{"compound": "PtS2", "space_group": "R-3m, No. 166", "system": "Br at the S position", "method": "HSE06", "(+/0) charge transition level above the VBM [eV]": 1.18, "(+/0) charge transition level below the CBM [eV]": 0.58, "(0/−) charge transition level above the VBM [eV]": 1.72, "(0/−) charge transition level below the CBM [eV]": 0.04}
{"compound": "Ag(NO3)2", "space_group": "P2_1/c, No. 14", "method": "r2SCAN+rVV10", "calculated monolayer bandgap Eg [eV]": 0.46, "calculated smallest monolayer direct gap within a single spin channel [eV]": 1.02}
{"compound": "Zn2TeSe", "space_group": "Cm", "system": "Eu on Zn's site, site 2a at 0.75 0 0.22", "method": "r2SCAN+rVV10 with HSE06 band edges", "remark": "further charges may be stable", "no. of unpaired e⁻ (charge 0)": 7}
{"compound": "Mg8B5N10I", "space_group": "Imma", "system": "Si on B's site, site 8h at 0 0.04 0.65, in the growth that favours it most", "method": "r2SCAN with HSE06 band edges", "charge-state +1 formation energy (EF at the VB maximum) [eV]": 0.83, "charge-state 0 formation energy (EF at the VB maximum) [eV]": 3.09, "charge-state -1 formation energy (EF at the VB maximum) [eV]": 6.23}